DFT results

1. (0001)-oriented α-Al2O3 with its surface hydroxylated to 15.3 bridging OH per nm², C atom (in a molecule with no bond to the surface; bonded to 2 C; one of 2 alike) of intact adsorbed 3-hexyne, at a coverage of 0.73/nm²: PBEsol ΔSCF on r²SCAN+rVV10 geometries (remark: not checked against measurements) core-level C 1s binding-energy shift (relative to C bonded to 2 C in gaseous hexyne) -0.72 eV